Simulation summary

Compound & Space group & Case & Method & Remark & Result \\
\hline
tetragonal HfTiCoIn(110) surface & P4mm, #99 & d$_{slab}$ = 8.4 Å & PBEsol & - & density of states within about 0.2 eV of the Fermi level 0.952 states/eV per atom; largest spin moment on one atom 0.000 μB \\
rhombohedral AuCrTe$_{2}$(11$\bar{2}$0) surface & R$\bar{3}$m, #166 & d$_{slab}$ = 7.9 Å & AM05 & doubtful: it includes the strain energy of another functional's geometry & surface energy 0.4 J/m2 \\
tetragonal YPt$_{2}$Cu(100) surface & I4/mmm, #139 & d$_{slab}$ = 6.1 Å & r2SCAN & - & mean distance to the nearest neighbour 2.779 Å; distance between the film's outermost nuclei 4.509 Å; shortest distance between two atoms 2.719 Å \\
tetragonal Co$_{2}$NiAg & I4/mmm, #139 & - & r2SCAN & without LO-TO splitting & highest zone-center phonon 265 cm-1 \\
monoclinic Nb$_{5}$Al & C2/m, #12 & tin replacing aluminum, sublattice concentration 1/4 & HSE06 & - & density of states within about 0.4 eV of the Fermi level 0.684 states/eV per atom \\
rhombohedral In$_{4}$AlN$_{2}$As$_{3}$(11$\bar{2}$0) surface & R3m, #160 & d$_{slab}$ = 7.8 Å & BLYP & - & ionization potential 4.6 eV \\
monoclinic Hf$_{7}$TiC$_{8}$ & C2/m, #12 & niobium replacing hafnium (site 4 of 4), sublattice concentration 1/14 & r2SCAN & - & density of states within about 0.4 eV of the Fermi level 0.140 states/eV per atom \\
monoclinic GeSi$_{5}$ & C2, #5 & neutral silicon vacancy (site 5 of 6), Ge-rich environment, 48 atoms per supercell & HSE06 & doubtful: it includes the strain energy of another functional's geometry & formation energy 4.0 eV \\
monoclinic Hf$_{4}$ZrSe$_{10}$ & C2/m, #12 & - & PET-OMAD-S+D3(BJ) (machine-learned potential) & - & formation energy -1.3 eV/atom \\
monoclinic Co$_{2}$Cu$_{3}$NiAl$_{6}$ & Pm, #6 & - & PBEsol & - & density of states within about 0.4 eV of the Fermi level 0.383 states/eV per atom; energy of mixing from Co5NiAl6 and Cu5NiAl6 in the P2/m structure -26.29 meV/atom \\
NbWB & Cmcm & (001) surface, 7.9 Å film & r2SCAN & - & surface energy 3.9 J/m2 \\
monoclinic ZnCdSiF$_{8}$ & Cm, #8 & - & PBEsol & - & formation energy -2.6 eV/atom \\
cubic InGa$_{6}$AlN$_{8}$ & F$\bar{4}$3m, #216 & neutral gallium vacancy, 32-atom host supercell & MGGAC & - & calculated widest gap near the Fermi level 0.224 eV; calculated gap between filled and empty levels 0.000 eV \\
tetragonal Cs$_{4}$TeHI(100) surface & I4mm, #107 & d$_{slab}$ = 11.3 Å & HSE06 & - & electron affinity 1.0 eV \\
BaPdS$_{2}$ & - & slab model of the (110) surface, approximately 11 Å thick, with Sr on the outermost Ba sites & WC & - & electron affinity 3.1 eV \\
monoclinic Y$_{3}$Sc$_{3}$P$_{2}$As$_{3}$Sb & Cm, #8 & - & r2SCAN-L & - & density of states within about 0.4 eV of the Fermi level 0.123 states/eV per atom \\
Mn2Fe3Co2 & - & (110) film, about 11 Å thick (on the ordered crystal's own axes), with Pt for the outermost Co & EV93 & doubtful & work function 4.2 eV \\
CrZn$_{4}$ & - & slab model of the (110) surface, approximately 13 Å thick, {210} in cubic notation, with silver replacing the outermost zinc & PBEsol+DMFT & - & calculated band gap 0.0 eV \\
Ba3Ga2Si4 & C2/m & Cu substituting for Ga, 1 in 6 & PBEsol & - & substitution energy 0.0 eV \\
monoclinic TaMo$_{3}$Ir$_{8}$Co$_{4}$ & Cm, #8 & - & BLYP & - & density of states within about 0.4 eV of the Fermi level 0.761 states/eV per atom \\
monoclinic MgHgZnCdS$_{4}$ & Pm, #6 & - & PBE0 & - & calculated band gap 2.6 eV \\
orthorhombic AgCu$_{3}$ & Imma, #74 & - & r2SCAN & - & density of states within about 0.2 eV of the Fermi level 0.272 states/eV per atom \\
tetragonal Hg$_{2}$PoTe & P4/mmm, #123 & - & PET-MAD-S 1.6 (machine-learned potential) & - & bulk modulus 50 GPa \\
trigonal Ta$_{2}$NbC$_{3}$ & P$\bar{3}$m1, #164 & neutral carbon vacancy (site 3 of 3), 48-atom host supercell & r2SCAN+SOC & - & density of states within about 0.4 eV of the Fermi level 0.326 states/eV per atom \\
VRu3 & - & (111) film, about 9 Å thick, with Zn for the outermost Ru & LDA & - & density of states within about 0.2 eV of the Fermi level 0.682 states/eV per atom \\
orthorhombic CdZn$_{4}$Se$_{4}$Te & Imm2, #44 & - & HSE06 & - & formation energy -0.8 eV/atom \\
tetragonal CrFeRh$_{14}$ & P4/mmm, #123 & neutral rhodium vacancy (site 2 of 5), 32-atom host supercell & PBEsol & doubtful & net spin moment of the cell 6.469 μB \\
triclinic Ta$_{2}$Mo$_{2}$C$_{3}$ & P$\bar{1}$, #2 & neutral tantalum-on-molybdenum antisite defect, 28-atom host supercell & r2SCAN & - & density of states within about 0.4 eV of the Fermi level 0.369 states/eV per atom \\
cubic RuRhAlSi & F$\bar{4}$3m, #216 & neutral aluminum vacancy, 32-atom host supercell, chemical potentials taken from the elemental phases & PET-OMat-S (machine-learned potential) & - & formation energy 1.0 eV \\
tetragonal Fe$_{2}$Al$_{3}$ & I4/mmm, #139 & neutral iron vacancy, 25-atom host supercell & r2SCAN & - & density of states within about 0.4 eV of the Fermi level 0.495 states/eV per atom; spin polarisation near the Fermi level -39.64 %; net spin moment of the cell 5.598 μB; largest spin moment on one atom 1.570 μB \\
monoclinic In$_{3}$AsS$_{3}$(010) surface & Cm, #8 & d$_{slab}$ = 8.1 Å & HSE06 & - & calculated smallest direct gap 2.365 eV \\
Th3P4-type Th$_{3}$Sb$_{4}$ & - & germanium replacing antimony, sublattice concentration 1/16 & HSE06 & doubtful: it includes the strain energy of another functional's geometry & substitution energy 1.0 eV \\